DFT results

At the BEEF-vdW level, Co substituting for Cu in NiCu2Sn4 (R-3m) (1 in 8) (remark: doubtful: it includes the strain energy of another functional's geometry) shows an energy of substitution of -0.09 eV. At the SG4 level, scandium indium aluminum nitride (Sc3InAl2N6) (Cm) shows a computed largest eigenvalue gap in the neighborhood of the Fermi level of 1.192 eV and a computed ε(lowest unoccupied) − ε(highest occupied) of 1.192 eV. According to SCAN+rVV10, Ga4Al2P3Sb3 (Pm) has a computed ε(lowest unoccupied) − ε(highest occupied) of 0.047 eV. According to r2SCAN+D3(BJ), a neutral Na-on-Hg antisite defect in sodium mercury selenide (NaHgSe) (C2/m) (24-atom supercell) has a computed largest eigenvalue gap in the neighborhood of the Fermi level of 0.672 eV and a computed ε(lowest unoccupied) − ε(highest occupied) of 0.572 eV. At the HSE06 level, substitutional Pd on the Pt site (site 3 of 4) in Fe-Co-Pt compound Fe2CoPt3 (P4/mmm) (x_Pd = 16.7%) shows a density of states within about 0.4 eV of the Fermi energy of 0.403 states/eV per atom, a spin polarization P close to the Fermi level of -50.39 %, a total magnetic moment per cell of 20.2 Bohr magnetons and a highest spin magnetic moment among all atomic sites of 3.548 Bohr magnetons. According to r2SCAN, GaAl2B2N5 (010) (Imm2) (7.1 Å thick film) has a specific surface energy of 3.01 J/m². At the SCAN+rVV10 level, Ni7AgB4 (Amm2) (far pair) shows a density of states within about 0.4 eV of the Fermi energy of 0.538 states/eV per atom. According to PBEsol, the (010) surface of Cd4S3Te (Cm) (8.5 Å film) has an E_vac − E_VBM of 5.82 eV. At the vdW-DF2 level, a (101)-oriented surface of titanium niobium silicide (TiNb2Si2) (P4/mbm) (9.2 Å thick film) shows a work function Φ of 4.17 eV. According to PBEsol, cesium magnesium arsenide (CsMg4As3) (P4/mmm) has an atomic volume of 26.5 Å^3/atom. According to PET-OMat-S (machine-learned potential), the Ti-Zn-Al compound Ti3ZnAl (Cmcm) (remark: without LO-TO splitting) has a highest-frequency Γ mode without LO–TO splitting of 316 cm-1. According to r2SCAN, substitutional In on the Ge site in ordered Sn0.4Ge0.2Si0.4 (C2/m) (1/6 substitution) has a cell length a of 7.244 Å, a b-axis lattice constant of 4.183 Å, a lattice constant c of 17.69 Å, an average distance from the dopant site to its 4 nearest neighbors of 2.673 Å and a ΔV_atom/V_atom of 1.249 %.